Simulation summary

When the (10-10) surface of hexagonal BaBr2 (space group P-62m) (7.3 Å film) is calculated with PBEsol, the IP is 7.14 eV.

When the point defect V_Br× in a sheet of YBr3 (supercell of 32 atoms) is calculated with HSE06 (remark: doubtful: the cell's symmetry or starting geometry may have kept it from a lower structure), the IP is 3.45 eV.

When the (110) HfZrO4 surface (space group I41/amd) (film thickness 7.1 Å) is calculated with LDA, the IP is 5.43 eV.

We ran HSE06 on the (11-20) RbY2TlS4 surface (space group P-6m2) (film thickness 6.0 Å) and found that its IP is 4.55 eV.

We ran PBEsol on the (110) GeSi2 surface (space group I41/amd) (slab thickness 8.3 Å, H-passivated) and found that its IP is 5.00 eV.

We ran HSE06+D3 on a sheet of C2N2H5Cl (space group Cmc21) (1 layer) (remark: doubtful) and found that its IP is 8.34 eV.

We ran HSE12 on the (100) surface of stannite Cu2HgSiTe4 (space group I-42m) (12.2 Å film) and found that its IP is 5.11 eV.

We ran r2SCAN on the (010) InAlPSb surface (space group Cc) (film thickness 4.2 Å) and found that its IP is 5.58 eV.

We ran LDA on a sheet of Ga2SeS (space group Pmn21) (1 ML) and found that its IP is 6.09 eV.

When the (100) Rb2PtAs2 surface (space group Cmcm) (film thickness 6.6 Å) is calculated with HISS, the IP is 2.29 eV.

We ran PBEsol+D3(BJ) on the (010) surface of Ga3Al2P2Sb3 (space group Cm) (4.1 Å film) and found that its IP is 5.12 eV.

We ran r2SCAN on the (010) LuO2 surface (space group C2/m) (film thickness 7.1 Å) and found that its IP is 4.54 eV.

We ran PBEsol on the (010) Na5InO4 surface (space group Pmmn) (film thickness 15.2 Å) and found that its IP is 3.68 eV.

When the (101) Ca4InSb surface (space group P4/mmm) (film thickness 8.6 Å) is calculated with MS-PBEl, the IP is 2.29 eV.

When a sheet of HfTiSnS6 is calculated with r2SCAN (remark: doubtful), the IP is 6.69 eV.

We ran r2SCAN on the (010) BaMo2F8 surface (space group Immm) (film thickness 12.5 Å) (remark: not the ground state) and found that its IP is 5.46 eV.

We ran LDA on the (001) CaLaAgSe3 surface (space group P21/m) (film thickness 17.9 Å) and found that its IP is 5.24 eV.

When the (11-20) surface of SrMg5P4 (space group P-3m1) (8.4 Å film) is calculated with HSE06, the IP is 4.70 eV.

We ran PBEsol on the (11-20) Cd4ZnS4Se surface (space group R3m) (film thickness 4.1 Å) and found that its IP is 5.93 eV.

When the (010) surface of Cd4ZnS3Se2 (space group Cm) (6.2 Å film) is calculated with BEEF-vdW, the IP is 6.04 eV.

When the (110) Ga2AsBi surface (space group I-42d) (film thickness 14.9 Å) is calculated with HSE06, the IP is 4.68 eV.

We ran HSE06 on the (100) Mg2Cd3S3Se2 surface (space group Imm2) (film thickness 8.3 Å) and found that its IP is 6.47 eV.

When the (010) Cd4HgSe2Te3 surface (space group R3m) (film thickness 6.7 Å) is calculated with PBEsol+D3(BJ), the IP is 5.36 eV.

When the (100) surface of Ge2Si5 (space group C2/m) (15.7 Å film, hydrogen-capped) is calculated with MVS, the IP is 4.89 eV.